compound & space group & functional & excess enthalpy over a mechanical mixture of Cm Mo$_4$S$_3$Te$_5$ and Cm Mo$_4$Se$_3$Te$_5$ [meV per atom] & hole effective mass (harmonic mean over directions) [mₑ] \\
\hline
ordered MoSe$_{0.5}$S$_{0.25}$Te$_{1.25}$ & No. 8 & rev-vdW-DF2 & 1.895 & 1.520 \\